Computed values

| formula | space group | case | theory | remark | result | observed |
|---|---|---|---|---|---|---|
| BaN₃V | Cmcm | - | N12 | - | ΔEf -0.69 eV per atom | - |
| Bi₂Na₂O₂SSe | P4mm | +1.5% uniaxial strain along [001] | r²SCAN | - | frequency of the lowest Γ-point optical mode (negative values denote imaginary frequencies) -39.75 cm⁻¹; mean clamped-ion dielectric constant 7.168; polarization-averaged long-wavelength refractive index 2.677 | - |
| As₂Ga₂In₂PSb | P2 | - | optPBE-vdW | - | ΔEf -0.20 eV per atom | - |
| NbSiTa₂ | Ama2 | +0.5% biaxial strain in the (010) plane | r²SCAN+rVV10 | - | density of states within about 0.2 eV of the Fermi energy 1.022 states/eV per atom; E_strain 0.692 meV per atom; mean in-plane stress (negative in compression) 1.523 GPa | - |
| In₂O₃ | C2/m | - | GW (G0W0 from r²SCAN) | - | theoretical E_gap 2.36 eV | In2O3 (cubic, Ia-3): band gap = 2.8 eV (direct) |
| BC₃Hf₃ | P4/mmm | - | PBEsol | - | ΔEf -0.81 eV per atom | - |
| N₃VW₂ | R32 | - | PBEsol | - | mean atomic volume 9.5 A^3/atom | - |
| Al₂Pd₃ | I4/mmm | - | r²SCAN | without LO-TO splitting | highest optical phonon frequency at Γ 307 cm⁻¹ | - |